Crystal & Space group & Case & Functional & Remark & Result & measured \\
\hline
triclinic GaAl(H$_2$S)BrCl$_5$·H$_2$O & P1, no. 1 & - & r2SCAN+rVV10 & - & net spin moment 0.00 μB per atom & - \\
rhombohedral YAl$_3$Ge$_3$(11$\bar{2}$6) slab & R$\bar{3}$, no. 148 & - & DFT-r2SCAN & - & surface energy γ 0.89 J m⁻² & - \\
MnRh2O4 & Fd-3m & (100) surface & r2SCAN+U & - & surface energy γ 1.60 J m⁻² & - \\
orthorhombic IrAsS(010) slab & Pca2$_1$, no. 29 & - & r2SCAN+rVV10 & - & ionization potential 5.63 eV & - \\
Ti7Cd3C4 & R-3m & - & DFT-r2SCAN & - & ΔE$_f$ -0.66 eV atom⁻¹ & - \\
rhombohedral Be$_2$AlF$_7$(01$\bar{1}$2) slab & R$\bar{3}$, no. 148 & - & DFT-r2SCAN & - & surface energy γ 0.54 J m⁻² & - \\
cubic Cu$_6$TaNbTe$_8$ & F$\bar{4}$3m, no. 216 & temperature: 900, bands: hse06, carriers: electrons, doping: 19 & r2SCAN's bands fitted to HSE06's (with spin-orbit coupling) & - & E$_{CBM}$ − E$_{VBM}$ of the bands used (HSE06+SOC) 1.55 eV & - \\
schafarzikite-type ZnSb$_2$O$_4$ & - & gap: G0W0, wavelength: 193, period: 100, width: 30, height: 150 & Meep, on r2SCAN+rVV10 with the gap of G0W0@r2SCAN & - & wire-grid extinction ratio (ER) at λ = 193 nm 39.9 dB; pass-axis transmittance of the wire grid at 193 nm 26 % & - \\
LiIn2AsS2 & I-4m2 & - & DFT-HSE06 & - & volume per atom 24.6 Å3/atom & - \\
tetragonal Tl$_4$GeSe$_4$ & P$\bar{4}$2$_1$c, no. 114 & - & DFT-HSE06 & - & ΔE$_f$ -0.43 eV atom⁻¹ & - \\
monoclinic PtVB$_5$As$_2$P$_4$O$_{26}$ & P2, no. 3 & temperature: 300 & DFT-r2SCAN & - & lattice contribution to the thermal conductivity at 300 K, maximized over direction (Boltzmann equation, r2SCAN functional) 14.79 W/m-K; direction-averaged phonon thermal conductivity of the isotopically pure crystal at 300 K from the Boltzmann transport equation with r2SCAN 11.01 W/m-K; four-phonon (4ph) share of scattering among the phonons responsible for heat transport at 300 K from the Peierls–Boltzmann equation in r2SCAN 13.0 %; phonon mean-free-path at a normalised accumulated thermal conductivity of 0.5 at 300 K (Peierls–Boltzmann equation, r²SCAN) 26.7 nm; r2SCAN phonon thermal conductivity in the a direction at 300 K from Boltzmann transport theory 14.77 W/m-K; κ$_{lat}$,b (300 K, BTE, r2SCAN) 3.89 W/m-K & - \\
Ba4Bi3SnO12 & R-3 & - & DFT-r2SCAN & - & net spin moment 0.00 μB per atom & - \\
tetragonal Li$_2$BaSiS$_4$ & I$\bar{4}$2m, no. 121 & - & DFT-r2SCAN & - & r2SCAN phonon thermal conductivity in the a direction at 300 K from Boltzmann transport theory 3.28 W/m-K; κ$_{lat}$,b (300 K, BTE, r2SCAN) 3.28 W/m-K; lattice thermal conductivity κ$_L$ in the c direction at 300 K from the phonon BTE with the r2SCAN functional 2.97 W/m-K; phonon mean-free-path at a normalised accumulated thermal conductivity of 0.5 at 300 K (Peierls–Boltzmann equation, r²SCAN) 32.6 nm; direction-averaged phonon thermal conductivity of the isotopically pure crystal at 300 K from the Boltzmann transport equation with r2SCAN 3.21 W/m-K; four-phonon (4ph) share of scattering among the phonons responsible for heat transport at 300 K from the Peierls–Boltzmann equation in r2SCAN 5.9 % & - \\
rhombohedral ZrTaC$_2$ & R$\bar{3}$m, no. 166 & - & DFT-PBEsol & - & modulus of rigidity (G) 209 GPa; Young's modulus 505 GPa & - \\
ZrSnO4 & Pmmm & temperature: 300, grain: 20 & Boltzmann equation in r2SCAN & - & κ$_l$,avg (300 K, phonon BTE, r2SCAN) 24.17 W/m-K; minimum over directions of the lattice thermal conductivity κ$_l$ at 300 K from r2SCAN Boltzmann transport 20.62 W/m-K; lattice thermal conductivity anisotropy ratio κ$_{max}$/κ$_{min}$ at 300 K (BTE, r2SCAN) 1.51; ⟨Γ/ω⟩ (phonon BTE, r2SCAN, 300 K) 1.33 %; wave-like tunneling fraction of the lattice thermal conductivity at 300 K from the Boltzmann transport equation with r2SCAN 1.87 %; direction-averaged κ$_L$ (r2SCAN, 300 K, 20 nm grains) 8.4 W/m-K & - \\
tetragonal Cu$_2$InBS$_4$(101) slab & I$\bar{4}$, no. 82 & - & DFT-r2SCAN & - & surface energy γ 0.38 J m⁻² & - \\
F$_5$FeGa & C2/m & - & HSE06, on the structure from r2SCAN+U & - & high-frequency dielectric constant 2.19 & - \\
orthorhombic Ti$_2$PoO$_6$ & Pnma, no. 62 & - & DFT-HSE06 & - & volume per atom 11.5 Å3/atom & - \\
rhombohedral ScTi$_2$B$_4$C & R$\bar{3}$m, no. 166 & pair: Sc Ti & a learned potential & - & minimum ΔE$_{swap}$ for one atom pair (MLIP energies and geometries, no DFT relaxation) 0.41 eV; machine-learned potential energy difference, lowest competing ordering minus the given structure, in cells relaxed by that potential and not by DFT (smallest cells, or any size if clearly below that structure) 29 meV/atom & - \\
monoclinic AgGaSeS & Cc, no. 9 & - & DFT-r2SCAN & - & modulus of rigidity (G) 19 GPa; Young's modulus 51 GPa & - \\
monoclinic KDy$_2$CuO$_4$ & P2/m, no. 10 & - & r2SCAN+U & 4f levels left out & calculated energy gap 3.24 eV & - \\
monoclinic TiSe$_7$(10$\bar{1}$) slab & P2$_1$/m, no. 11 & - & r2SCAN+D4 & - & surface energy γ 0.15 J m⁻² & - \\
beta-Mg$_3$As$_2$ & - & - & DFT-HSE06 & - & calculated energy gap 1.53 eV & Mg3As2 (cubic, Ia-3): band gap 2.6 eV \\
orthorhombic ZnSnN$_2$ & Pmc2$_1$, no. 26 & - & r2SCAN+rVV10 & - & modulus of rigidity (G) 70 GPa; Young's modulus 182 GPa & - \\
tetragonal MgGa$_2$SnAs$_4$ & I$\bar{4}$, no. 82 & - & r2SCAN+rVV10 & - & volume per atom 24.8 Å3/atom & - \\
orthorhombic LiAgBi$_2$O$_4$(010) slab & Iba2, no. 45 & - & r2SCAN+rVV10 & - & surface energy γ 0.87 J m⁻² & - \\
tetragonal BaSrF$_4$ & P4/mmm, no. 123 & - & PBEsol, at 300 K with vibrations & - & V(300 K) from PBEsol including phonons 17.94 Å3/atom & - \\
AsBr₂Y₂ & R-3m & - & vdW-DF3-opt2 & - & net spin moment 0.00 μB per atom & - \\
trigonal AlGe$_2$Te & P$\bar{3}$m1, no. 164 & carriers: both & DFT-HSE06 & - & HSE06 minimum direct VB1–VB2 splitting near the VBM 0.09 eV; electron–hole directional contrast (HSE06) 38.6; average effective mass of the heavier carrier (HSE06) 0.32 m_e & - \\
trigonal LaPtSbO$_6$ & P312, no. 149 & temperature: 300 & Boltzmann equation in PET-MAD, on a structure that the potential relaxed and DFT didn't & - & coherence fraction κ$_C$/κ$_L$ at 300 K (MLIP, BTE) 2.50 %; proportion of heat-carrying phonon scattering due to 4-phonon interactions at 300 K (Peierls-Boltzmann equation, machine-learning force field) 5.5 %; phonon MFP at 50% of cumulative κ$_L$ at 300 K from the Boltzmann transport equation with an MLIP 25.3 nm; a-axis lattice thermal conductivity at 300 K (BTE, machine-learned potential) 7.83 W/m-K; lattice thermal conductivity κ$_b$ at 300 K from BTE calculations with an ML potential 7.83 W/m-K; κ$_{ph}$ ∥ c (300 K, BTE, ML potential) 4.80 W/m-K & - \\
cubic HgFe$_2$O$_4$ & Fd$\bar{3}$m, no. 227 & temperature: 300, grain: 50 & Boltzmann equation in r2SCAN+U & without scattering by spins & Tr(κ$_{ph}$)/3 at 300 K from the phonon Boltzmann equation at the r2SCAN+U level 3.64 W/m-K; r2SCAN+U BTE phonon thermal conductivity κ$_{ph}$ in the direction of poorest heat conduction at 300 K 3.64 W/m-K; r2SCAN+U Boltzmann-transport phonon thermal conductivity anisotropy factor (highest/lowest direction) at T = 300 K 1.00; orientationally averaged lattice contribution to the thermal conductivity for a crystallite size of 50 nm at 300 K (DFT+U, r2SCAN functional) 2.7 W/m-K & - \\
tetragonal MgScZr$_2$N$_4$ & I$\bar{4}$m2, no. 119 & - & r2SCAN, from the optical spectrum & - & plasma frequency ω$_p$ of the free electrons 4.71 eV & - \\